Crystal, Space group, System, Functional, Result
AuPt3, Pmmm, in the RhPt3 lattice, r²SCAN, bulk resistivity at room temperature 9.2 μΩ·cm
ZnGeS2, R3m, -, LDA, atomic volume 19.8 A^3/atom